DFT results

colquiriite-type CrCaLiF6 by r2SCAN+U → cell volume per atom 12.2 Å³ per atom
CsBaBr3 in R3c by r2SCAN+rVV10 → density 3.73 g/cc, energy relative to competing phases 85 meV per atom, cohesive energy E_c 3.77 eV/atom [measured: CsBaBr3 (phase not stated): density 3.8 g/cm³ (single crystal, Eu-doped)]
Fe in I-43m by DFT-r2SCAN → bulk modulus B 171 GPa [measured: Fe (phase not stated): bulk modulus 171.1 GPa (120 K)]
pyrochlore gadolinium ruthenate by DFT-r2SCAN → density 7.79 g/cc, energy relative to competing phases -14 meV per atom, cohesive energy E_c 6.08 eV/atom
Fe5Ni7 in C2/m, (100) surface by DFT-r2SCAN → surface energy 2.50 J/m²
NiWO4 in P2/c by r2SCAN+U → G-modulus 75 GPa, Young's modulus of elasticity 196 GPa
Zn2Ti Laves phase (0001) surface by DFT-r2SCAN → surface energy 1.76 J/m²
Zn2CdMgSe4 in I-42m by AFQMC on the volume (with the RPA's size correction) → auxiliary-field QMC bulk modulus B 59.5 GPa, AFQMC atomic volume 24.77 Å³ per atom, relative AFQMC correction to the equilibrium volume -1.1 %
InRhNiLa in Pmma by r2SCAN+rVV10 → density 8.62 g/cc, energy relative to competing phases 34 meV per atom, cohesive energy E_c 4.99 eV/atom, DOS(E_F) 0.66 per eV per atom
Hf2Co17 in R-3m, (02-21) surface by DFT-r2SCAN → surface energy 2.46 J/m²
Cu2NdLiP2 in P-3m1 by DFT-r2SCAN (remark: 4f moments left out) → net magnetization 0.00 μB/atom
InLa4 (001) surface in I4/m by DFT-r2SCAN → surface energy 0.80 J/m²
nickel triphosphide in Im-3 by derived from the RPA on formation and cohesion (on r2SCAN's orbitals) → compound formation energy per phosphorus atom in the random phase approximation -0.35 eV
As4S5 in P21/m by HSE06+D3 → formation energy per atom -0.13 eV/atom
WFeLaCaO6 in P1 by r2SCAN+U → largest atomic magnetic moment 3.42 μB, spontaneous magnetization 0.00 T, ferromagnetic stabilization energy relative to the lowest competing magnetic order -30 meV per magnetic atom
Cd2Li2O3 in R-3m by AFQMC on cohesion (with the RPA's size correction) → cohesive energy from auxiliary-field quantum Monte Carlo 3.55 eV/atom, correlation fraction of the cohesive energy (E_coh^corr/E_coh) 44 %